First-principles data

Formula	Space group	Functional	Net moment [μB per atom]
triclinic Co13Ir2	P-1, triclinic	r²SCAN	1.75
orthorhombic FeCo5	Cmmm, orthorhombic	revTPSS	1.82